DFT results

freestanding ZrO2 membrane with (001) faces and 2 cation layers, derived from the polar oIII polymorph (Pca2_1), polar axis: c, adsorbates: none, face labels: as-cut polarization by r²SCAN+rVV10 (remark: not checked against measurements; the film left that phase as it relaxed, and what it became depends on the search) → mean bond distance from O to its 2 nearest-neighbor cations at the surface the polarization points toward 2.02 Å, average Bader charge of O_2c on the P+ surface -1.28 e, mean bond distance from O to its 3 nearest-neighbor cations at the surface the polarization points toward 2.09 Å, average Bader charge of O_3c on the P+ surface -1.32 e
amorphous form of In2O3, O atom (of a hydroxyl; neighbours In at 2.23 Å (which has 6 O), In at 2.28 Å (6 O), In at 2.38 Å (6 O), In at 2.58 Å (6 O); H at 0.970 Å; 0.97 Å from the defect) at interstitial H (charge +1; as a hydroxyl; nearest metals In at 2.5 Å, In at 2.5 Å, In at 2.6 Å, In at 2.7 Å and In at 2.8 Å), spectral broadening 1 eV, measured ZnO peak used as the energy calibration standard by r²SCAN with half a core hole (remark: not checked against measurements; a learned potential made the glass) → peak absorption cross section at the oxygen K edge (1st peak out of 2) 0.92 Mb, absolute height of the 2nd of 2 peaks in the oxygen K-edge absorption spectrum 1.47 Mb
quartz (silicon dioxide) (P3_221, No. 154), substitutional Se impurity at the O site (SeO), M_tot = 1 μ_B at q = -1, M_tot = 0 μ_B at q = -2, metastable state at q = -2 by HISS (remark: one charge is never the lowest (negative U); it has rearranged away from the named sites; such values missed their lab check) → Franck–Condon shift dFC in charge state -1, from the geometry of charge state -2 3.24 eV, Franck–Condon shift dFC in charge state -2, from the geometry of charge state -1 1.96 eV
gas-phase ion-pair formation e⁻ + IrMe(CO)2 → Ir(CO)2⁻ + CH3⁺ + e⁻ by r²SCAN-D4//ωB97X-D3(BJ) (remark: not checked against measurements) → 0 K thermochemical threshold energy 10.27 eV
t-HfO2 (P42/nmc), epitaxially strained to the (101) plane of the polar phase at -1% biaxial strain, in its own lowest-energy orientation by DFT-LDA (remark: the same calculation in r2SCAN+rVV10 missed its lab check) → energy relative to the polar orthorhombic Pca2_1 film 71.4 meV per formula unit
pair of neutral Co and Te atoms in vacuum, collision: head-on, energy: CM frame, electronic state: lowest found by scalar-relativistic PBE0 (remark: not checked against measurements) → r_min at 1 eV 1.812 Å, r_min at 3 eV 1.731 Å, r_min at 10 eV 1.571 Å, r_min at 30 eV 1.363 Å, r_min at 100 eV 1.098 Å, r_min at 300 eV 0.863 Å
Si(110) covered by a monolayer of hydrogen (one atom bound to each uppermost Si), reaction Si-H* + SiHCl3 → Si-SiHCl2* + HCl, 10 Pa gas pressure, 1.25 nm² cell by transition-state theory on optB88-vdW//r²SCAN+rVV10 (remark: r2SCAN+rVV10 missed its lab check on sticking probabilities; with estimated vibrations) → log10(k/s⁻¹) from the adsorbed state at 250 °C -11.7
CCHCH(C)O adsorbed on the Ru (0001) facet by optB88-vdW//rev-vdW-DF2 (remark: the same calculation in rev-vdW-DF2 missed its lab check) → E_form (ref. CH4(g), H2O(g), H2(g)) 4.62 eV
amorphous indium gallium zinc oxide with an atomic ratio of In:Ga:Zn = 2:3:1, O vacancy (charge +1; the missing O was bonded to 2 In and 1 Ga; nearest metals In at 1.7 Å, Ga at 1.8 Å, In at 2.5 Å, Ga at 2.9 Å and Zn at 3.0 Å) by HSE06 on r²SCAN geometries (remark: not checked against measurements; a learned potential made the glass; this form is never the stable one in HSE06) → standard deviation of the complete electron paramagnetic resonance line shape from hyperfine coupling to indium, gallium and hydrogen nuclei 236.0 mT, rms width of the whole ESR spectrum from In, Ga and H hyperfine coupling with the dominant nucleus omitted 28.6 mT, spin PR (fraction of the ~170-atom supercell) 0.047
adsorbate-free CoSi2(111) cut to expose an intact Si-Co-Si sandwich layer, C atom (bonded to 3 H and C; one of 4 alike) of intact adsorbed Si(OEt)4, surface coverage 0.91 nm⁻² by r²SCAN+rVV10 → d(C–H) 1.09 Å, C–C bond length 1.51 Å, vertical offset Δz from the highest non-H atom of the pre-adsorption surface 3.0 Å
InGaZnO4 (amorphous, low density, 5.24 g/cm³), In atom (bonded to 4 O; to 5 O without the defect; 3.88 Å from the defect) at an O vacancy (charge +2; the missing O was bonded to 1 In and 2 Ga; nearest metals Ga at 1.9 Å, Ga at 2.0 Å, In at 2.6 Å, In at 3.0 Å and Zn at 3.5 Å) by r2SCAN meta-GGA (remark: not checked against measurements; a learned potential made the glass; without the cell's charged background, about 0.2 eV higher per unit of positive charge; with the core hole its sign may differ) → In 1s BE shift (initial state only) vs. mean In BE of the defect-free film 0.63 eV, In 1s binding energy shift without final-state effects, relative to the same atom in the absence of the defect 0.42 eV
copper (Fm-3m, No. 225), substitutional Mo-P pair (both on Cu sites), separated by 4.46 Å, their lattice sites by 4.37 Å, 2 host atoms adjacent to both, 108-site supercell by r2SCAN meta-GGA → minimum P-Cu distance 2.49 Å, displacement of P from the ideal lattice site 0.06 Å